First-principles data

crystal	system	functional	remark	q(EF = E_VBM), GaN [e]	q(EF = E_CBM), GaN [e]
nitrogen vacancy near the Al2O3/GaN(0001) interface	d = 0.9 Å from interface 2 into GaN, (000-1) N-face of GaN abutting Al2O3, NN: 1 Al + 3 Ga	r2SCAN	one site in one model; shallow levels aren't counted	3	1
an N vacancy near the interface of SiO2 on GaN(1-100)	0.5 Å into the GaN from interface 1	HSE06	one site in one model; shallow levels aren't counted; the defect moves or rebonds away from this site; includes a wider rearrangement of the stack; the carrier is trapped on other atoms nearby	3	-1
a Si dangling bond (backed by three N) near the interface of Si3N4 on the polar faces of GaN	5.1 Å into the amorphous Si3N4 from interface 2, the N face, (000-1), of GaN against Si3N4	TASK	one site in one model; shallow levels aren't counted	1	-1
H interstitial near where pseudomorphic Al0.25Ga0.75N meets the (0001) face of GaN	5.0 Å into the Al0.25Ga0.75N from interface 1, the Ga face, (0001), of GaN against Al0.25Ga0.75N, bonded to 1 N at charge +1, bonded to 1 Al + 2 Ga at charge -1	HISS	one site in one model; shallow levels aren't counted	1	-1